Computed values

O-substituted wurtzite Al₀.₈₃Sc₀.₁₇N (anion-site fraction 6.25%) with compensating cation vacancies (cation-site fraction 2.08%), fully relaxed Al₃₉Sc₈N₄₅O₃ supercell, one special quasi-random structure; r²SCAN+rVV10; mean Z*_⊥(O), perpendicular to c -2.30 e; average Born effective charge of O along the c axis -2.14 e
wurtzite-type ZnO with sodium substituted on 8.33% and aluminum on 8.33% of the cation sites, fully relaxed Zn₄₀Na₄Al₄O₄₈ supercell, one special quasi-random structure; r²SCAN+rVV10; mean Z*_⊥(O), perpendicular to c -2.02 e; average Born effective charge of O along the c axis -2.06 e
O-substituted wurtzite Al₀.₇₅Sc₀.₂₅N (anion-site fraction 6.25%) with compensating cation vacancies (cation-site fraction 2.08%), (0001) film, -3% biaxial strain, one Al₃₅Sc₁₂N₄₅O₃ SQS; r²SCAN+rVV10; mean Z*_⊥(O), perpendicular to c -2.03 e; average Born effective charge of O along the c axis -2.78 e
cation-deficient wurtzite Zn₀.₆₇Mg₀.₃₃O with 4.17% of cation sites vacant to compensate Hf on 4.17% of cation sites, fully relaxed Zn₂₈Mg₁₆Hf₂O₄₈ supercell, one special quasi-random structure; r²SCAN+rVV10; mean Z*_⊥(O), perpendicular to c -1.96 e; average Born effective charge of O along the c axis -2.07 e
cation-deficient wurtzite Zn₀.₆₇Mg₀.₃₃O with 4.17% of cation sites vacant to compensate Ce on 4.17% of cation sites, fully relaxed Zn₂₈Mg₁₆Ce₂O₄₈ supercell, one special quasi-random structure; r²SCAN+rVV10; mean Z*_⊥(O), perpendicular to c -2.00 e; average Born effective charge of O along the c axis -2.08 e
wz-Zn₀.₆₇Mg₀.₃₃O with a cation-site Ca concentration of 8.33%, fully relaxed Zn₂₈Mg₁₆Ca₄O₄₈ supercell, one special quasi-random structure; r²SCAN+rVV10; mean Z*_⊥(O), perpendicular to c -1.98 e; average Born effective charge of O along the c axis -2.03 e
wurtzite ZnO with Na on 4.17% of the cation sites and Ga on 4.17% of the cation sites, stress-free, one quasi-random Zn44Na2Ga2O48 cell; r²SCAN+rVV10; mean Z*_⊥(O), perpendicular to c -2.06 e; average Born effective charge of O along the c axis -2.11 e
wurtzite Al0.67Sc0.33N with O on 12.5% of the anion sites and compensating vacancies on 4.17% of the cation sites, stress-free, one quasi-random Al30Sc16N42O6 cell; r²SCAN+rVV10; mean Z*_⊥(O), perpendicular to c -2.12 e; average Born effective charge of O along the c axis -2.71 e